Computed values

| compound | space group | system | method | remark | result |
|---|---|---|---|---|---|
| one Rh atom on free-standing monolayer GaSe with one Se vacancy in the upper face | - | - | RPBE on r2SCAN+rVV10 geometries | the same calculation in r2SCAN+rVV10 missed its lab check | E_bind at the most favourable binding site, free-atom reference, positive when bound 5.62 eV; ΔE_TS for atom permeation, referenced to the gas-phase atom -2.19 eV; energy of the lowest-energy site referenced to the adatom on the pristine sheet -3.41 eV; transition-state energy for passing through the sheet, relative to an adatom on the pristine sheet 0.02 eV |
| a Si dangling bond (backed by three O) near the interface of SiO2 on the polar faces of 4H-SiC | - | 4.6 Å into the amorphous SiO2 from interface 1, the Si face, (0001), of 4H-SiC against SiO2, total charge 0, reaction: Si• + H2 → Si-H + H | LC-ωPBE | one path at one site in one model; the same calculation in HSE06 missed its lab check | initial-state energy relative to the isolated neutral dangling bond and gas-phase H2 0.06 eV; transition-state energy relative to the isolated neutral dangling bond and gas-phase H2 0.58 eV; relative energy of the final state (zero: separated neutral dangling bond and H2 gas molecule) 0.30 eV; reaction energy at infinite separation of reactants and products 0.25 eV |
| T-phase (P42/nmc) HfO2 (112) film with 8 layers of metal ions and vacuum on both sides | - | indices for (a, b, c) = (3.6, 3.6, 5.2) Å, 1 HF(ads) per 36 Å² on each side | r2SCAN+rVV10 | not checked against measurements | E(parent bulk) − E(monoclinic P21/c bulk) 127.8 meV per cation |
| amorphous In-Ga-Zn-O (In:Ga:Zn = 2:1:1) | - | In atom (neighbours O at 2.14, 2.14, 2.24, 2.27, 2.32 and 2.56 Å; nearest metal Ga at 3.10 Å; 1.98 Å from the defect) at an O vacancy (charge +2; the missing O was bonded to 1 In and 2 Ga; nearest metals In at 2.0 Å, Ga at 2.6 Å, Ga at 2.7 Å, Zn at 3.1 Å and Zn at 3.3 Å) | LAK on r2SCAN geometries | such values missed their lab check, which had only other elements; a learned potential made the glass | nuclear quadrupole interaction constant C_Q(¹¹⁵In) 238 MHz; electric-field-gradient (EFG) asymmetry η 0.69 |
| O interstitial defect in amorphous In2O3 | - | mean across sites | HSE06 (relaxed in HSE06) | a learned potential made the glass; not checked against measurements, and a related check on crystals missed | transition level ε(0/-1) measured down from the CBM 0.14 eV; transition level ε(-1/-2) measured down from the CBM 0.83 eV; transition level ε(0/-2) measured from the VBM 1.55 eV; transition level ε(0/-1) measured from the VBM 1.92 eV; transition level ε(-1/-2) measured from the VBM 1.23 eV |
| the reaction MoCl5* → MoCl4* + Cl* on Mo(110) | - | - | RPBE//rev-vdW-DF2 | this method puts whole depositions too far uphill | ΔE of reaction with adsorbates at infinite separation -1.34 eV |
| amorphous indium gallium oxide with an atomic In:Ga ratio of 3:1 | - | In atom (bonded to 5 O; 2.70 Å from the defect) at interstitial H (charge -1; as a hydroxyl; nearest metals In at 2.7 Å, In at 2.7 Å, In at 2.7 Å, Ga at 2.8 Å and In at 3.2 Å) | HSE06 on r2SCAN geometries | such values missed their lab check, which had only other elements; a learned potential made the glass; metals trap two of the electrons, and in HSE06 such forms are almost never as stable as charge +1; includes a lasting rearrangement of the glass | nuclear quadrupole interaction constant C_Q(¹¹⁵In) 136 MHz |
| carborundum (SiC) | P6_3mc, #186 | double Shockley stacking fault (6,2) on (0001), polytype 4H, Zhdanov indices towards the silicon face, 2% equibiaxial in-plane tension (strain), supercell with a fault every 50 Å | TASK on r2SCAN geometries | not checked against measurements | calculated bandgap narrowing 0.771 eV; valence-band offset relative to the perfect crystal (positive when the edge is higher) 0.017 eV; ΔE_c relative to the perfect crystal (positive = higher in energy) -0.754 eV |